Calculated properties

r2SCAN run on Ga2AlAs2Sb (Imm2), -2.25% uniaxial strain along [100] (remark: without LO-TO splitting) finished: highest Γ-point phonon frequency = 369 1/cm
PBE run on ordered LiCl0.75Br0.25 (Cmmm), -3% [100] uniaxial strain finished: lattice parameter along the a axis = 7.189 Å, length of lattice vector b = 10.60 Å, lattice constant c = 3.719 Å, crystal density = 2.509 g/cm^3, ⟨dNN⟩ = 2.574 Å, shortest center-to-vertex distance in the Cl coordination polyhedron = 2.538 Å
PBEsol run on Cu2O (Pn-3m), +2% [111] uniaxial strain finished: lattice parameter along the a axis = 4.233 Å, crystal density = 6.269 g/cm^3, ⟨dNN⟩ = 1.833 Å, shortest center-to-vertex distance in the O coordination polyhedron = 1.833 Å, maximum distance from O to its first-shell neighbors = 1.835 Å, average transverse strain = -0.980 % [measured: unstrained Cu2O (Pn-3m): a = 4.27 Å, density = 6 g/cm³ (293 to 298 K)]
PBE run on Ca2CrO4 (I4/mmm), biaxially strained by +1.5% in the (001) plane finished: volume = 12.1 Å3/atom
PBE run on InN5Sc3Y (Cm), [010] axis strained by +3.6%, remaining dimensions unchanged finished: electron band mass = 0.40 m_0
PBE run on HfZr3O8 (C222) finished: electron band mass = 0.65 m_0
vdW-DF2 run on O6SrZr3 (R32), at 5 GPa (remark: doubtful: the gap is so narrow that the bands may be crossed or inverted) finished: computed minimum direct energy gap = 0.266 eV
PET-MAD-S 1.6 (machine-learned potential) run on Ta5NbC6 (Pmmm), -1.5% biaxial strain in the (001) plane finished: strain-induced change in total energy = 7.347 meV per atom, ⟨σ∥⟩ (tension positive) = -7.288 GPa
HSE06 run on ordered Zr0.5Hf0.5Se2 (P-4m2), at 0.5 GPa finished: computed minimum direct energy gap = 1.005 eV
PET-MAD-S 1.6 (machine-learned potential) run on CN4Zr5 (R-3m) finished: B0 = 214 GPa
PBEsol run on NdNi2Si2 (I4/mmm) finished: ΔEf = -0.81 eV per atom
LDA run on IrTaTe4, isolated sheet, biaxial in-plane strain ε = +0.5% finished: work function φ = 4.77 eV
rev-vdW-DF2 run on NbCr3C4 (C2/m), spins alternating (010) planes (remark: doubtful: it includes the strain energy of another functional's geometry) finished: energy relative to the FM-initialized state = 8.63 meV per Cr atom
GFN1-xTB (tight binding) run on CoNi2Si6 (Immm), biaxially strained by -1.6% in the (001) plane finished: strain-induced change in total energy = 3.299 meV per atom, ⟨σ∥⟩ (tension positive) = -2.521 GPa
PBEsol run on BaO6PbZr2 (Amm2), biaxially strained by -3% in the (100) plane (remark: doubtful) finished: directional harmonic mean hole mass ⟨1/mh*⟩⁻¹ = 1.392 m_0
PBEsol run on NTi, same cell size and shape as InN finished: ⟨dNN⟩ = 2.327 Å, average of the 6 shortest interatomic distances from the Ti site = 2.327 Å